Computed values

Ga3PAsSb in Imm2, (100)-oriented surface, 10.1 Å thick layer; r2SCAN; E_vac − E_CBM: 4.17 eV
TiTaSiGe in Pmmn; MACE-MPA-0 (machine-learned potential); formation enthalpy: -0.33 eV per atom
HfTa4Nb2C7 in R3m; PBEsol; near-Fermi-level density of states (DOS, window half-width ≈ 0.4 eV): 0.305 states/eV per atom
ordered ZnS0.5Se0.5 in P3m1, (11-20)-oriented surface, 7.9 Å thick layer; PBE; nearest-neighbor distance averaged over all atoms: 2.335 Å; vertical distance between the film's topmost and bottommost nuclei: 6.472 Å; min. internuclear distance: 2.269 Å